Simulation summary

tetragonal lanthanum zirconium nitride La4ZrN5 (I4, #79), gap: HSE06, wavelength: 248, period: 100, width: 30, height: 150 by PBEsol, with independent particles → film's refractive index n at 248 nm 2.59, film's extinction coefficient k at 248 nm 1.49
rhombohedral indium rhenium oxide In6ReO12 (R-3, #148), gap: own, wavelength: 248, period: 100, width: 30, height: 150 by r2SCAN, with independent particles → film's refractive index n at 248 nm 1.87, film's extinction coefficient k at 248 nm 0.64
Zr6CN3 (R3), gap: HSE06, wavelength: 248, period: 100, width: 30, height: 210 by r2SCAN, with independent particles → film's refractive index n at 248 nm 2.51, film's extinction coefficient k at 248 nm 1.79
rhombohedral intermetallic Y2Zn17 (R-3m, #166), gap: HSE06, wavelength: 248, period: 100, width: 30, height: 150 by PBEsol, with independent particles → film's refractive index n at 248 nm 0.82, film's extinction coefficient k at 248 nm 2.89
monoclinic lithium manganese oxide LiMn3O6 (Cm, #8), gap: own, wavelength: 248, period: 100, width: 30, height: 150 by r2SCAN, with independent particles → film's refractive index n at 248 nm 2.46, film's extinction coefficient k at 248 nm 1.68
chalcopyrite silver indium telluride, gap: own, wavelength: 248, period: 100, width: 30, height: 150 by r2SCAN+rVV10, with independent particles → film's refractive index n at 248 nm 2.29, film's extinction coefficient k at 248 nm 2.09
Ca2MnO4 (I4/mmm), gap: own, wavelength: 248, period: 100, width: 30, height: 150 by r2SCAN with the gap of VASP's r2SCAN, with independent particles → film's refractive index n at 248 nm 2.01, film's extinction coefficient k at 248 nm 0.68
tetragonal TmAsSe (P4/nmm, #129), gap: HSE06, wavelength: 248, period: 100, width: 30, height: 225 by r2SCAN+rVV10, with independent particles → film's refractive index n at 248 nm 2.67, film's extinction coefficient k at 248 nm 1.95
tetragonal intermetallic LaHg2Bi (P4/mmm, #123), gap: HSE06, wavelength: 248, period: 100, width: 30, height: 150 by PBEsol, with independent particles → film's refractive index n at 248 nm 1.40, film's extinction coefficient k at 248 nm 2.23
orthorhombic zirconium palladium antimonide ZrPdSb (Pnma, #62), gap: HSE06, wavelength: 248, period: 100, width: 30, height: 150 by PBEsol, with independent particles → film's refractive index n at 248 nm 2.23, film's extinction coefficient k at 248 nm 2.08
hexagonal scandium zinc telluride Sc6ZnTe2 (P-62m, #189), gap: HSE06, wavelength: 248, period: 100, width: 30, height: 150 by r2SCAN, with independent particles → film's refractive index n at 248 nm 2.28, film's extinction coefficient k at 248 nm 1.67
rhombohedral cobalt aluminum oxide CoAl3O6 (R3, #146), gap: G0W0, wavelength: 248, period: 100, width: 30, height: 150 by r2SCAN+U with the gap of G0W0@r2SCAN, with independent particles → film's refractive index n at 248 nm 2.39, film's extinction coefficient k at 248 nm 0.52